Computed values

Compound; System; Method; Remark; Result
a free-standing (101) film of 8 cation layers cut from polar orthorhombic (Pca21) HfO2; polar axis c, with 3 H2O taken up on each face and 1 × (H⁺ taken off on the positive face and H⁺ added on the negative face) per 36 Å² cell; r²SCAN+rVV10; not checked against measurements; "surface energy (mean of both faces, relative to the crystal and free H2O at 0 K) -0.1 J/m2; energy relative to the bulk monoclinic (P21/c) phase and free H2O at 0 K 22.6 meV per cation; energy of the crystal that it was cut from relative to the bulk monoclinic (P21/c) phase 44.8 meV per cation; energy change from the bare film (per cell, taking up H2O, negative if favorable) -11.120 eV"
free-standing ZrO₂ slab (parent phase: polar orthorhombic Pca21, orientation: (101), cation layers: 8); P ∥ c, 1×2 cell, 1 O²⁻ moved (P− face → P+ face) per 74 Å²; PBEsol on r²SCAN+rVV10 geometries; not checked against measurements; "surface energy (mean of both faces) 1.6 J/m2; energy relative to the bulk monoclinic (P21/c) phase 519.5 meV per cation; energy of the crystal that it was cut from relative to the bulk monoclinic (P21/c) phase 52.3 meV per cation; energy change from the bare film (per pair of charges put on the faces, negative if favorable) -1.562 eV; vacuum level at the polarization's positive face minus that at its negative face 0.36 eV"
free-standing (101) slab of tetragonal (P42/nmc) Hf₀.₅Zr₀.₅O₂ with 5 cation layers; Miller indices referred to a 3.6 × 3.6 × 5.2 Å cell, alternating Hf and Zr planes, 1 HCl adsorbed per 45 Å² cell on each surface; PBEsol on r²SCAN+rVV10 geometries; not checked against measurements; "surface energy (mean of both faces, relative to the crystal and free HCl at 0 K) 0.5 J/m2; energy relative to the bulk monoclinic (P21/c) phase and free HCl at 0 K 257.0 meV per cation; energy of the crystal that it was cut from relative to the bulk monoclinic (P21/c) phase 106.6 meV per cation; energy change from the bare film (per HCl taken up, negative if favorable) -1.921 eV"